Calculations on Ag₂ZnIn₂S₅ (Cm) with r²SCAN yield an elastic stiffness C44 of 24.3 GPa, an elastic stiffness C55 of 22.1 GPa, an elastic stiffness C66 of 10.6 GPa, an elastic stiffness C15 of -1.6 GPa, an elastic stiffness C25 of -3.3 GPa and an elastic stiffness C35 of 6.9 GPa.